First-principles data

Q: What does PBE0-D3(BJ) give for the gas-phase reaction [SrI2]2 → 2 SrI2 (remark: not checked against measurements)?
A: The enthalpy change of dissociation at 298 K is 211.9 kJ mol⁻¹ and the reaction entropy ΔSr (298 K, 1 bar) is 180 J/(mol K).

Q: What does r2SCAN-D4//PBE0-D3(BJ) give for the gas-phase reaction [In(SH)3]2 → 2 In(SH)3 (remark: not checked against measurements)?
A: The enthalpy change of dissociation at 298 K is 115.5 kJ mol⁻¹.

Task: estimate the ωB97M(2)//PBE0-D3(BJ) result for the gas-phase reaction Al2(CH3)4Cl2 → 2 Al(CH3)2Cl (remark: not checked against measurements).
Answer: ΔHd at 298 K (dissociation) 126.2 kJ mol⁻¹

Q: What does ωB97M-V//PBE0-D3(BJ) in PySCF give for the gas-phase reaction [In(CF3)3]2 → 2 In(CF3)3 (remark: the dimer is a loose pair)?
A: The enthalpy change of dissociation at 298 K is 82.3 kJ mol⁻¹.

Task: estimate the ωB97M-V//PBE0-D3(BJ) result for the gas-phase reaction [Sc(nPr)3]2 → 2 Sc(nPr)3 (remark: not checked against measurements).
Answer: enthalpy change of dissociation at 298 K 185.4 kJ mol⁻¹, Gibbs energy change on reaction at 298 K and 1 bar 137 kJ mol⁻¹, Gibbs energy change on reaction at 500 K and 1 bar 98 kJ mol⁻¹ and Gibbs energy change on reaction at 700 K and 1 bar 58 kJ mol⁻¹

Q: What does ωB97M(2)//PBE0-D3(BJ) give for the gas-phase reaction [Zn(NEt2)2]2 → 2 Zn(NEt2)2 (remark: not checked against measurements)?
A: The enthalpy change of dissociation at 298 K is 145.9 kJ mol⁻¹.

Q: What does ωB97M(2)//PBE0-D3(BJ) give for the gas-phase reaction [GeF2]2 → 2 GeF2 (remark: not checked against measurements)?
A: The enthalpy change of dissociation at 298 K is 88.2 kJ mol⁻¹.

Task: estimate the ωB97M(2)//PBE0-D3(BJ) result for the gas-phase reaction [ZnMe(SMe)]2 → 2 ZnMe(SMe) (remark: not checked against measurements).
Answer: enthalpy change of dissociation at 298 K 103.7 kJ mol⁻¹

Q: What does r2SCAN-D4//PBE0-D3(BJ) give for the gas-phase reaction [Mo(NMe2)5]2 → 2 Mo(NMe2)5 (remark: not checked against measurements; a ground state's spin is unsure; the dimer is a loose pair)?
A: The enthalpy change of dissociation at 298 K is 24.9 kJ mol⁻¹.

Q: What does ωB97M(2)//PBE0-D3(BJ) give for the gas-phase reaction [Sn(OtBu)2]2 → 2 Sn(OtBu)2 (remark: not checked against measurements)?
A: The enthalpy change of dissociation at 298 K is 168.4 kJ mol⁻¹.

Q: What does r2SCAN-D4//PBE0-D3(BJ) give for the gas-phase reaction [InMe2(OiPr)]2 → 2 InMe2(OiPr) (remark: not checked against measurements)?
A: The enthalpy change of dissociation at 298 K is 210.9 kJ mol⁻¹.

Q: What does r2SCAN-D4//PBE0-D3(BJ) give for the gas-phase reaction [ZnMe(OH)]2 → 2 ZnMe(OH) (remark: not checked against measurements)?
A: The enthalpy change of dissociation at 298 K is 137.1 kJ mol⁻¹.

Q: What does PBE0-D3(BJ) give for the gas-phase reaction [Zr(nPr)4]2 → 2 Zr(nPr)4 (remark: not checked against measurements)?
A: The enthalpy change of dissociation at 298 K is 63.9 kJ mol⁻¹ and the reaction entropy ΔSr (298 K, 1 bar) is 247 J/(mol K).

Task: estimate the ωB97M(2)//PBE0-D3(BJ) result for the gas-phase reaction [YCl3]2 → 2 YCl3 (remark: not checked against measurements).
Answer: enthalpy change of dissociation at 298 K 215.5 kJ mol⁻¹

Q: What does PBE0-D3(BJ) give for the gas-phase reaction [TiMe4]2 → 2 TiMe4 (remark: not checked against measurements)?
A: The enthalpy change of dissociation at 298 K is 7.0 kJ mol⁻¹ and the reaction entropy ΔSr (298 K, 1 bar) is 214 J/(mol K).

Task: estimate the r2SCAN-D4//PBE0-D3(BJ) result for the gas-phase reaction [AlH2(NMe2)]2 → 2 AlH2(NMe2) (remark: not checked against measurements).
Answer: enthalpy change of dissociation at 298 K 227.6 kJ mol⁻¹